{"compound": "TaNi4Cu", "space_group": "F-43m", "method": "DFT-r2SCAN", "volume [Å³/atom]": 11.7}
{"compound": "SrCaZnAsP", "space_group": "Cmc21", "method": "r2SCAN shifted to the HSE06 gap", "refractive index at 589 nm (along a)": 3.40, "refractive index at 589 nm (along b)": 3.42, "refractive index at 589 nm (along c)": 3.23}
{"compound": "Pd2Au5In", "space_group": "Pbam", "method": "DFT-r2SCAN", "energy of formation [eV/atom]": -0.23}
{"compound": "Pb3EuCl8", "space_group": "R-3m", "method": "r2SCAN+rVV10", "sizes of spin moments (with spin-orbit coupling, Eu) [μB]": 6.76, "net spin moment (with spin-orbit coupling) [μB per formula unit]": 6.88}
{"compound": "NiAl6Ge2", "space_group": "P-62m", "method": "DFT-r2SCAN", "mean Bader basin volume (Ni) [Å³]": 29.5, "mean Bader basin volume (Al) [Å³]": 9.5, "mean Bader basin volume (Ge) [Å³]": 28.1}
{"compound": "RaSrGa4O8", "space_group": "Imm2", "method": "DFT-r2SCAN", "energy above hull [meV/atom]": 0.0, "cohesive energy [eV/atom]": 5.12, "density [g/cm³]": 5.73, "formation energy with spin-orbit coupling [eV/atom]": -2.452}
{"compound": "Sr4GeP", "space_group": "P4/mmm", "method": "DFT-r2SCAN", "mean Bader basin volume (Sr) [Å³]": 23.8, "mean Bader basin volume (Ge) [Å³]": 61.3, "mean Bader basin volume (P) [Å³]": 49.7}
{"compound": "HfCo6Zn6", "space_group": "Immm", "method": "DFT-r2SCAN", "calculated band gap with spin-orbit coupling [eV]": 0.00}
{"compound": "Sr2Pd3P3", "space_group": "Immm", "method": "DFT-r2SCAN", "electrons per atom (filled shells, Pd 4d)": 9.3, "band centre from the Fermi level (filled shells, Pd 4d) [eV]": -3.24, "electrons per atom (filled shells, P 3p)": 4.0, "band centre from the Fermi level (filled shells, P 3p) [eV]": -3.71}
{"compound": "ordered W0.5Mo0.5Cr", "space_group": "P4/mmm", "method": "DFT-r2SCAN", "states at the Fermi level per eV per atom of its element (W 5d)": 0.25, "states at the Fermi level per eV per atom of its element (Mo 4d)": 0.30, "states at the Fermi level per eV per atom of its element (Cr 3d)": 0.53}
{"compound": "Li4RhO4", "space_group": "P-1", "method": "DFT-r2SCAN", "other spins edge below the valence band top [eV]": 0.28, "other spins edge above the conduction band bottom [eV]": 1.97}
{"compound": "CrRhP", "space_group": "Pnma", "method": "DFT-r2SCAN", "field gradient Vzz (P) [×10²¹ V/m²]": 2.18, "field gradient's asymmetry (P)": 0.53}
{"compound": "DyFe2Si2", "space_group": "I4/mmm", "method": "DFT-r2SCAN", "absorption of a small sphere in water (400 to 700 nm) [μm²/μm³]": 17, "absorption of a small sphere in water (700 to 1350 nm) [μm²/μm³]": 6.8}
{"compound": "PuGa", "space_group": "Immm", "method": "DFT-r2SCAN", "volume [Å³/atom]": 22.2}
{"compound": "Y2Au3Al5", "space_group": "Ibam", "method": "DFT-r2SCAN", "absorption of a small sphere in water (400 to 700 nm) [μm²/μm³]": 16, "absorption of a small sphere in water (700 to 1350 nm) [μm²/μm³]": 6.7}
{"compound": "DyPdPb", "space_group": "P-62m", "method": "DFT-r2SCAN", "elastic constant (C11) [GPa]": 151, "elastic constant (C12) [GPa]": 63.9, "elastic constant (C13) [GPa]": 76.0, "elastic constant (C33) [GPa]": 115, "elastic constant (C44) [GPa]": 51.9}